DFT results

Task: estimate the LAK result for PNO (P-4) (remark: doubtful: it includes the strain energy of another functional's geometry).
Answer: energy relative to the I212121 structure 110.2 meV/atom